DFT results

Formula, Space group, Method, Result
TiZr2NaF11, C2/m, DFT (r2SCAN), computed minimum direct energy gap 0.41 eV
SiBPO6, P1, an optimally tuned hybrid (PBE-based), computed smallest vertical gap minus fundamental gap at the optimally tuned hybrid level 0.13 eV; tuned short-range Fock exchange fraction α 38.1 %; position variance ⟨r²⟩ − ⟨r⟩² of the tuning Wannier function 1.12 Å²